H atom in an interstitial position near the boundary between nitrided SiO2 and 4H-SiC polar faces, 1.2 Å into the amorphous SiO2 from interface 2, the C face, (000-1), of 4H-SiC against nitrided SiO2, bonded to 1 N at charge +1, bonded to 1 C at charge -1
functional: HSE06
remark: one site in one model; the H stays a proton, with its electrons on the stack's own atoms
net spin polarization N↑ − N↓ in charge state 0: 1 Bohr magnetons
nearest-neighbor distance of the H atom, to O, charge state 0: 0.965 Å
IAO charge of the H atom, charge state 0: 0.40 e
peak single-atom spin from Hirshfeld population analysis, on C, in the 0 charge state: 0.59 Bohr magnetons

V_O+NH near the interface of amorphous SiO2 on amorphous InGaZnO4, 1.2 Å into the amorphous InGaZnO4 from interface 2
functional: HSE06
remark: one site in one model
net spin polarization N↑ − N↓ in charge state +1: 1 Bohr magnetons
peak single-atom spin from Hirshfeld population analysis, on N, in the +1 charge state: 0.79 Bohr magnetons